tetragonal GaCrTeO6(110) surface [P4_2nm, no. 102], terminated by 3 O, with Ga2Cr2Te2O6 beneath
functional: r2SCAN+U
surface energy: 1.24 J/m²

hexagonal rubidium nickel tribromide(10-10) surface [P6_3/mmc, no. 194], RbBr-terminated, with 2 Br beneath
functional: r2SCAN+U+rVV10
surface energy: 0.20 J/m²

monoclinic LaMoO4(11-1) surface [C2/c, no. 15], terminated by a half layer of O, with Mo, O, O, La, O, O, La, O, O, Mo, 2 O and Mo beneath
functional: r2SCAN+U
surface energy: 0.86 J/m²

GdBi2O4I [P4/mmm], (102) surface, ending in O over O and GdBi2I
functional: DFT-r2SCAN
surface energy: 0.53 J/m²

ullmannite-type BiIrS(210) surface, Ir-terminated, with Bi2S2 beneath
functional: DFT-r2SCAN
surface energy: 1.00 J/m²

B2 PdCu(110) surface, PdCu-terminated, with PdCu beneath
functional: DFT-r2SCAN
surface energy: 1.64 J/m²

Ni3Sn [Pmmn], (100) surface, ending in Ni3Sn over Ni3Sn
functional: DFT-r2SCAN
surface energy: 1.58 J/m²

orthorhombic ZnBe2S3(100) surface [Fdd2, no. 43], S-terminated, with ZnBe2S beneath
functional: DFT-r2SCAN
surface energy: 0.61 J/m²

NiRhP [P4/nmm], (001) surface, ending in Rh over P
functional: DFT-r2SCAN
surface energy: 2.08 J/m²

Sr3Sn2O7 [Cmcm], (100) surface, ending in O over Sr
functional: DFT-r2SCAN
surface energy: 0.83 J/m²

orthorhombic calcium gallate(100) surface [Pna2_1, no. 33], terminated by O (out of 3 O), with 2 O (out of 3 O) and CaO beneath
functional: DFT-r2SCAN
surface energy: 1.23 J/m²

orthorhombic germanium monosulfide(103) surface [Pmma, no. 51], S-terminated, with Ge beneath
functional: r2SCAN+rVV10
surface energy: 0.29 J/m²

orthorhombic Ba2AgSi3(010) surface [Fddd, no. 70], terminated by Ag (out of AgSi2), with Si, 2 Si (out of AgSi2), 4 Ba, AgSi2, Si, Si, AgSi2 and 4 Ba beneath
functional: DFT-r2SCAN
surface energy: 0.88 J/m²

monoclinic PdGeSeS2(20-1) surface [C2/m, no. 12], Se-terminated, with Pd beneath
functional: r2SCAN+rVV10
surface energy: 0.18 J/m²

pyrite-type GeN2 [Pa-3], (210) surface, ending in half a plane of N over half a plane of Ge, half a plane of N and N
functional: DFT-r2SCAN
surface energy: 2.64 J/m²

orthorhombic NbSi(001) surface [Cmcm, no. 63], terminated by a half layer of NbSi, with NbSi beneath
functional: DFT-r2SCAN
surface energy: 1.96 J/m²

hexagonal Zr5Al3C(10-11) surface [P6_3/mcm, no. 193], terminated by a half layer of ZrAl, with ZrAl and Zr beneath
functional: DFT-r2SCAN
surface energy: 2.00 J/m²

CsCl-type LaCd(100) surface [Pm-3m, no. 221], terminated by a half layer of Cd, with La beneath
functional: DFT-r2SCAN
surface energy: 1.00 J/m²

tetragonal Sc3In2Ga(110) surface [P4/mmm, no. 123], Sc3In2Ga-terminated, with Sc3In2Ga beneath
functional: DFT-r2SCAN
surface energy: 1.10 J/m²

LaPd3S4 [Pm-3n], (110) surface, ending in half a plane of PdS2 over Pd
functional: DFT-r2SCAN
surface energy: 0.95 J/m²

orthorhombic MgHg2S3(010) surface [Cmc2_1, no. 36], S-terminated, with MgHg2S2 beneath
functional: r2SCAN+rVV10
surface energy: 0.45 J/m²

calcium metasilicate-walstromite(001) surface, terminated by 2 O, with O beneath
functional: DFT-r2SCAN
surface energy: 0.50 J/m²

cristobalite-like germanium diselenide(101) surface [I-42d, no. 122], terminated by a half layer of Se, with Se and Ge beneath
functional: r2SCAN+rVV10
surface energy: 0.55 J/m²

Nb3Te [Pm-3n], (110) surface, ending in half a plane of Te over Nb
functional: DFT-r2SCAN
surface energy: 1.59 J/m²